{"formula": "(010) ordered W0.5Mo0.5 surface", "sg": "Cmmm", "case": "d_slab = 13.5 Å", "xc": "GGA-PBE", "work function [eV]": 4.63}
{"formula": "ScVSi2", "sg": "Pmn21", "case": "(100) surface, 5.4 Å film", "xc": "GGA-PBEsol", "work function [eV]": 3.90}